Calculated properties

* La₈CoPdPt₂ (space group P2/m): DFT (r2SCAN) magnitude of e²qQ/h at the Pd site 175 MHz, max. NQR freq. (Pd) 47.5 MHz